SevenNet-l3i5+D3(BJ) (machine-learned potential) predicts that Bi4As2O3 (P-3m1, No. 164) has a frequency of the lowest Γ-point optical mode (negative values denote imaginary frequencies) of -132.4 1/cm.
PBEsol predicts that LuCuO2 (P63/mmc) has a frequency of the lowest Γ-point optical mode (negative values denote imaginary frequencies) of 26.66 1/cm, a direction-averaged optical dielectric constant of 5.202, a n_∞ (orientational average) of 2.281 and a double refraction (n_e − n_o) of -0.153.
PBEsol gives Hf3Ni4 (I4/mmm, No. 139) a frequency of the lowest Γ-point optical mode (negative values denote imaginary frequencies) of 55.45 1/cm.
PET-OMAD-S (machine-learned potential) gives SrRh6Sn3Bi (P-6m2) a frequency of the lowest Γ-point optical mode (negative values denote imaginary frequencies) of 61.93 1/cm.
HSE06 predicts that Cr2CoGe (P4/mmm) has a frequency of the lowest Γ-point optical mode (negative values denote imaginary frequencies) of 80.48 1/cm.
MACE-MPA-0 (machine-learned potential) predicts that Au2TeS (Cmc21, No. 36) has a frequency of the lowest Γ-point optical mode (negative values denote imaginary frequencies) of 19.96 1/cm.
SevenNet-l3i5 (machine-learned potential) predicts that Mn3SeO8 (P2, No. 3) (remark: not the ground state) has a frequency of the lowest Γ-point optical mode (negative values denote imaginary frequencies) of 115.7 1/cm.
EAM (force field) gives Pd7Ag4 (C2/m, No. 12) a frequency of the lowest Γ-point optical mode (negative values denote imaginary frequencies) of 61.97 1/cm.